Calculated properties

rhombohedral As₂Ga₅N₂P (#160), Te incorporated on the As sublattice (site 2 of 2), on 1 of 8 sublattice sites; MACE-MPA-0 (machine-learned potential); substitutional energy 0.43 eV
purple plague (AuAl2) (Fm-3m), Rh substituting for Al, 1 in 32; r2SCAN+SOC (remark: doubtful); average DOS within approximately ±0.4 eV of the Fermi level 0.316 states/eV per atom
La3TiPd12 (P4/mmm), neutral La vacancy (site 2 of 2), 32-atom cell; r²SCAN; average DOS within approximately ±0.4 eV of the Fermi level 0.450 states/eV per atom
tetragonal AsBaPRu₂ (#107), Pb incorporated on the As sublattice, on 1 of 5 sublattice sites; PBEsol; substitutional energy 2.15 eV
orthorhombic N₅Ta₃W₂ (#38), neutral N monovacancy (site 3 of 5), vs. pure elements, 50 atoms/cell; PET-OMat-S (machine-learned potential); energy of formation 2.53 eV
BiSF (Pnma), sheet, 3 layers; MACE-MPA-0+D3(BJ) (machine-learned potential); cleavage energy 0.91 J/m²
Mg3Ir2CuIn3 (P-62m), (10-10) surface, 13.2 Å film; PBEsol; γ_surf 1.38 J/m²
tetragonal Ge₂Ni₅S₈Sb (#119), distant dopant pair; LDA (remark: doubtful: it includes the strain energy of another functional's geometry); pair interaction energy (negative = attractive) -0.117 eV